Calculated properties

One impact of a neutral 25 eV H atom on bare a-InGaZnO4 (normal incidence, aimed 0.1 Å from the highest In atom, on a line passing 1.69 Å from O at the top and 0.10 Å from In 1.2 Å below the top, slab at 0 K, depth measured below the host's highest atom, negative above it) was studied in r²SCAN molecular dynamics (remark: the pseudopotentials make the closest collision's repulsion too high; one trajectory, not a mean; a learned potential made the glass), where its E_kin,proj(t = 5.4 fs) equals 20.63 eV, its E_kin,proj(t = 6.4 fs) equals 24.13 eV, its E_kin,proj(t = 7.3 fs) equals 24.24 eV and its E_kin,proj(t = 8.2 fs) equals 24.19 eV.

The strontium–vacancy complex (Sr_La–Vac_O) in A-type La2O3 (most stable geometry for each charge state) was studied in DD-r²SCAN (remark: not checked against measurements), where its charge-state transition level (0/-1) referenced to the VBM equals 4.89 eV, its rate of change with pressure of E_T − E_V for the (0/-1) level equals 25 meV/GPa and its pressure coefficient of the depth of the (0/-1) charge transition level below the conduction band edge equals -22 meV/GPa.

The tin–tellurium complex (Sn_Si–Te_Si) in diamond cubic Si (Fd-3m, cubic) (charge 0, atom: Si with 3 Si at 2.33 to 2.34 Å and 1 Te at 2.63 Å, 2.6 Å from the defect) was studied in r²SCAN ΔSCF (remark: such values missed their lab check; one k-point can split like atoms by about 0.3 eV; the frozen core may make Si's shifts 10 to 20% too large), where its initial-state component of the silicon 2p XPS chemical shift, referenced to the defect-free host equals 0.62 eV.

Within PBEsol on HSE06 geometries, the aluminum–scandium complex (Al_Hf–Sc_Hf) in HfZrO4 (Pc, monoclinic) (polar orthorhombic phase, Hf and Zr in alternate (001) planes, charge -1, spin 1/2, about C1 symmetry, nucleus: Zr with 7 O at 2.02 to 2.33 Å, 2.33 Å from the atom with the most spin) (remark: this charge is never the stable one) is found to have a quadrupolar coupling constant of ⁹¹Zr of -41.1 MHz and an integrated spin magnetization in the atom's Voronoi volume of -0.006 electrons.

Within HSE06, an iron interstitial in LiNbO3-type LiTaO3 (each chemical potential set to the energy per atom of the pure element) (remark: a lower state may be missing; an unsure finite-size correction; a hybrid suits this metal reservoir poorly; not checked against measurements) is found to have an energy of formation for net charge +6 with the electron chemical potential at the VBM of -11.43 eV.

Within rev-vdW-DF2, an ordered monolayer of the thiol C12H10S (R-SH → RS* + ½ H2, R = biphenyl-4-yl) on pristine Co(0001) (areal density 3.81 nm⁻², 2-molecule supercell) (remark: not checked against measurements; uncertain by about 0.2 μB) is found to have a change in the ferromagnetic slab's spin magnetic moment on monolayer formation of -0.6 μB per molecule.

An O atom (bonded to H and C, and to Hf of the surface; accepting an H bond from N, donating an H bond to O) of intact adsorbed EtOH on monoclinic HfO2(001) after amination, with bridge-bonded NH2 at 3.8 nm⁻² and bridge-bonded OH at 3.8 nm⁻² (0.95 nm⁻² coverage) was studied in r²SCAN+rVV10 (remark: the surface is metastable, as it has a lower form), where its d(O–H) equals 0.99 Å, its d(O–C) equals 1.43 Å, its interatomic distance of the O-Hf bond (adsorbate to substrate) equals 2.37 Å, its hydrogen-bond distance to the H of the donor N–H group equals 2.26 Å, its H-to-acceptor separation in the H bond donated to oxygen equals 1.83 Å and its height h above the top non-H atom of the adsorbate-free slab equals 0.7 Å.

Sc-doped tetragonal (P42/nmc) HfO2 with Sc on 6.25% of cation sites and compensating vacancies on 1.56% of O sites (+3% biaxial strain relative to the polar phase's (111) plane, lowest-energy orientation for this phase, one Hf30Sc2O63 SQS cell) was studied in HSE06 on r²SCAN+rVV10 geometries (remark: not checked against measurements; the tetragonal cell is distorted, and is tetragonal only on average), where its theoretical E_gap (counting any defect levels) equals 5.6 eV.

A tantalum interstitial in zinc-blende GaAs (charge +2, spin 3/2, about Td symmetry, nucleus: Ga with 4 As at 2.44 to 2.48 Å, 4.72 Å from the atom with the most spin, mean of 12 alike) was studied in PBEsol on HSE06 geometries, where its integrated spin magnetization in the atom's Voronoi volume equals 0.011 electrons.

Al(N(CH3)2)2(iPr-amd) adsorbed on Al/Cu-terminated η2-CuAl(001) (axes b < c < a) (iPr-amd: N,N'-diisopropylacetamidinate) was studied in detailed balance with unit sticking on rev-vdW-DF2 (remark: this method missed its lab check on binding energies), where its common logarithm of the desorption rate coefficient k_des in s⁻¹ at 200 °C equals -4.2, its common logarithm of the desorption rate coefficient k_des in s⁻¹ at 300 °C equals 0.3 and its common logarithm of the desorption rate coefficient k_des in s⁻¹ at 400 °C equals 3.5.

Within r2SCAN, an O atom (bonded to 3 In; 3.16 Å from the defect) at an O vacancy holding one H (charge +1; as H on metal; the missing O was bonded to 4 In; nearest metals In at 2.1 Å, In at 2.2 Å, In at 2.3 Å, In at 2.8 Å and In at 3.8 Å) in a-In–Ga–Zn–O with cation ratio In:Ga:Zn = 4:1:1 (remark: not checked against measurements; a learned potential made the glass; without the cell's charged background, about 0.2 eV higher per unit of positive charge; with the core hole its sign may differ) is found to have an initial-state O 1s binding energy relative to the average for oxygen in the defect-free film of -0.44 eV and a change in the atom's initial-state O 1s binding energy on introducing the defect of 0.11 eV.

The magnesium–tin complex (Mg_Ga–Sn_Ga) in beta-Ga2O3 (C2/m, monoclinic) (charge +1, spin 1/2, on the Ga site with 6 O at a mean 2.00 Å and the Ga site with 6 O at a mean 2.00 Å, about C1 symmetry, nucleus: O with 2 Ga at 1.92 to 2.09 Å and 1 Mg at 2.12 Å, with the most spin) was studied in r²SCAN on HSE06 geometries (remark: in a test radical the isotropic part was over 25% off the all-electron value), where its a_iso(¹⁷O) equals -89.6 MHz and its ¹⁷O anisotropic hfi parameter (A∥ − a)/2 equals -109 MHz.

Within rev-vdW-DF2, Ti5Si3(0001), Si/Ti-terminated: cyclo[CCHCHCHCH]* → cyclo[CCCHCHCH]* + H* (remark: the program warned about an electronic state) is found to have a r(C···H) of the scissile bond in the transition structure of 1.44 Å, an imaginary frequency of the transition state (magnitude, rigid slab) of 971 cm-1 and a ΔE_ZPE‡ for the forward reaction of -0.13 eV.

Ir(hfac)(CO)2* → Ir(hfac)(CO)* + CO* on Ir(211) + 2.2 B/nm² (1.82 nm² cell, hfac: hexafluoroacetylacetonate) was studied in harmonic transition-state theory on rev-vdW-DF2 (remark: this method missed its lab check on clean surfaces' barriers; may be too fast, as any rise to the separated fragments isn't counted), where its log10 of the forward rate constant in s⁻¹ at 200 °C equals 10.6, its log10 of the forward rate constant in s⁻¹ at 300 °C equals 11.0, its log10 of the forward rate constant in s⁻¹ at 400 °C equals 11.3 and its log10 of the fraction of gas-phase collisions with the surface that lead to reaction at 300 °C equals 0.0.

Within HSE06-D3(BJ)//r²SCAN+rVV10, the ligand transfer F* + HI → I* + HF, which hands I to a top Al atom (originally bonded to 5 F) on α-AlF3(01-12) at its fivefold site (1.92 nm² cell) (remark: not checked against measurements) is found to have an energy of the most strongly bound state found relative to the separated reactants of -1.14 eV and a ΔE from the most strongly bound state found to the isolated products of 1.50 eV.

Sb on P's site at the In core of the 30° Shockley partial in InP (F-43m) (Burgers vector 1/6⟨112⟩, line along ⟨110⟩, glide plane (111), core structure: glide set, with its core atoms paired along the line, one defect per 16.7 Å of line) was studied in dielectric-dependent r²SCAN hybrid on r²SCAN geometries (remark: the same calculation in r2SCAN missed its lab check in Si), where its E_b to the dislocation (q = 0, E_b > 0 attractive) equals 0.34 eV.

Within r²SCAN+rVV10, the reaction Si-CH3 + H2S → Si-SH + CH4 of one molecule with one Si-CH3 bond in organosilicate glass (SiCOH) with one methyl group to each Si (modelled as Si22C22O33H66) (at one 1.85 Å bond picked as typical, with the attacked Si bonded to 3 O and 1 C, and the leaving C to 3 H and 1 Si at angles of 110°, 111° and 112° to the bond, before the molecule comes) (remark: the glass is a bond-switching model) is found to have a Bader charge on the attacked Si atom of 3.16 e and a leaving C Bader charge of -0.76 e.

Within HSE06, Si substituting for Hf near the a-HfO2/a-SiO2 interface (site in the amorphous HfO2 film, 0.3 Å off interface 2, CN = 7 (O)) (remark: one site in one model) is found to have a net spin magnetic moment in charge state -1 of 1 Bohr magnetons, a minimum bond length at the Si atom (Si–O bond), charge state -1 of 1.598 Å, a Q(Si) from IAO analysis, charge state -1 of 1.76 e and a peak single-atom spin from Hirshfeld population analysis, on Hf, in the -1 charge state of 0.33 Bohr magnetons.

Randomly placed Mo atoms on Ni sites in NiAl (Pm-3m) (11.8 per 100 lattice sites, or 24% of the Ni sites) was studied in LDA on PBEsol geometries, where its electronic density of states at the Fermi energy, N(E_F) equals 0.47 states/(eV atom).

The gallium–hydrogen complex (Ga_Si–H_i) in zinc-blende SiGe (an ordered alloy, charge -1, spin 1/2, about Cs symmetry, nucleus: H with 1 Si at 1.58 Å and 1 Ge at 1.72 Å, part of the defect, 1.58 Å from the atom with the most spin) was studied in r²SCAN on HSE06 geometries (remark: this charge is never the stable one; probably depends on the cell's size), where its A_iso(¹H) equals -38.8 MHz, its ¹H anisotropic hyperfine constant b (A∥ = a + 2b) equals 8.34 MHz and its integrated spin magnetization in the atom's Voronoi volume equals 0.052 electrons.

An O atom (bonded to 1 Ga and 3 Zn at 1.89 to 2.18 Å) in a-In–Ga–Zn–O with cation ratio In:Ga:Zn = 2:1:3 (pristine, quenched model 5) was studied in r²SCAN with semicore states (remark: such values missed their lab check; a learned potential made the glass; the sign means little, as η is near 1), where its nuclear quadrupole coupling constant C_Q of ¹⁷O equals -1.11 MHz.

Within r²SCAN-D4//ωB97X-D3(BJ), the product complex of the gas-phase protolysis Sc(Me-amd)Cp2 + HCOOH → Sc(HCOO)Cp2 + HMe-amd (singlet; HMe-amd: N,N'-dimethylacetamidine, Me-amd: N,N'-dimethylacetamidinate) (remark: not checked against measurements) is found to have an enthalpy relative to the separated reactants at 298 K of -119.8 kJ mol⁻¹.

A rhenium-on-silicon substitution in Si2CN4 (Aea2, orthorhombic) was studied in HSE06 (remark: spin-orbit coupling matters here, and is left out; less sure for a partly filled d or f shell; the host's gap may be too narrow), where its charge-state transition level (+2/+1) referenced to the VBM equals 0.82 eV, its charge-state transition level (+2/+1) under the CBM equals 4.96 eV, its charge-state transition level (+1/0) referenced to the VBM equals 2.33 eV, its charge-state transition level (+1/0) under the CBM equals 3.45 eV, its charge-state transition level (0/-1) referenced to the VBM equals 3.89 eV and its charge-state transition level (0/-1) under the CBM equals 1.89 eV.

Within a mean-field microkinetic model on optB88-vdW//rev-vdW-DF2 (worse than guessing on published processes), Al3Ta thermal ALD on Al-terminated Al3Ta(110) with a TaCp(CO)4/purge/Al(C2H5)3/purge cycle (doses: 10 Pa for 2 s then 100 Pa for 10 s, with 5 s purges) (remark: this model missed its lab check; the model has no sink for the precursor's carbon, so any that stays limits growth; the cycles deposit an excess of the co-reactant's metal, with solid C favoured; the co-reactant alone keeps depositing its own metal) is found to have a net areal density of Al atoms added per cycle at 400 °C of 14 atoms/nm².

Within ωB97M-V//ωB97X-D3(BJ), the gas-phase dissociative electron attachment e⁻ + HfCl3(hmds) → HfCl2(hmds)⁻ + Cl (hmds: bis(trimethylsilyl)amido) (remark: not checked against measurements) is found to have a 0 K thermochemical limit for the reaction of 4.22 eV.

Within r²SCAN+rVV10, the ligand transfer Cl* + Zn(C2H5)2 → C2H5* + ZnCl(C2H5), which hands C2H5 to a top Zn atom (originally bonded to 4 Cl) on δ-ZnCl2(100) (1.82 nm² cell) (remark: the saddle may be that of another motion) is found to have a ZPE(TS) − ZPE(adsorbed state) of 0.02 eV and a ΔZPE‡ (separated reactants → TS) of 0.03 eV.

Within HSE06 on r²SCAN geometries, a Zn atom (bonded to 5 O; to 4 O without the defect; 3.97 Å from the defect) at interstitial H (charge -1; as H on metal; nearest metals Zn at 1.7 Å, In at 1.9 Å, Zn at 2.2 Å, Zn at 3.3 Å and Zn at 3.3 Å) in a-In–Ga–Zn–O with cation ratio In:Ga:Zn = 5:1:6 (remark: such values missed their lab check; a learned potential made the glass; usually not the lowest form at this charge; the sign means little, as η is near 1) is found to have a QCC C_Q for Zn-67 of -19.3 MHz.

Si at the Cu(001)/TiN(001) coincidence interface (most open Cu site, solute density 1/0.83 nm⁻², coincidence cell 13:9, twist 33.7°, ε(TiN) = 1.5%, 1.5%) was studied in r2SCAN (remark: not checked against measurements; an idealized interface, with no sites tried inside the TiN), where its solute binding energy relative to a substitutional site in bulk Cu, negative if bound equals 0.05 eV.

Within LDA, wurtzite BeO with Zn on 16.7% of the cation sites (stress-free, one quasi-random Be40Zn8O48 cell, uniform polarization reversal through the layered hexagonal structure) (remark: not checked against measurements) is found to have a ferroelectric switching barrier of 298.7 meV per formula unit and an energy of the polarization-reversed state with respect to the starting state, for a fixed dopant arrangement of 0.3 meV per formula unit.

Within r2SCAN, Ru substituting for Sc at the coincidence interface of Al3Sc(111) with Ti-terminated TiN(111) (one solute atom per 0.87 nm², matched at 1:4 surface cells, rotated by 0°, TiN strained by -3.4% and -3.4%) (remark: this method missed its lab check; an idealized interface, with no sites tried inside the TiN; the conductor would break within itself first) is found to have a ΔW_sep per solute atom (Rice-Wang), solute on the TiN fracture surface, negative for embrittlement of 2.80 eV and a change in work of separation per unit area, solute on the TiN fracture surface of 0.52 J m⁻².

Within HSE06, a Ga vacancy with added 3 H near the interface of Si3N4 on the polar faces of Al0.25Ga0.75N (cation-polar (0001) Al0.25Ga0.75N/Si3N4 interface #1, site 3.2 Å into Al0.25Ga0.75N) (remark: one site in one model) is found to have a net spin magnetic moment in charge state 0 of 0.00 Bohr magnetons.

An ordered monolayer of the carboxylic acid C7H5F9O2 (R-COOH → RCOO* + ½ H2, R = 1H,1H,2H,2H-perfluorohexyl) on pristine Al(111) (areal density 3.63 nm⁻², 1-molecule supercell) was studied in rev-vdW-DF2, where its gauche defect count of the molecular tails equals 0 per cell, its mean number of adsorbate–substrate bonds equals 2 per molecule and its average length of the bonds between the molecule's oxygen and surface aluminum equals 1.92 Å.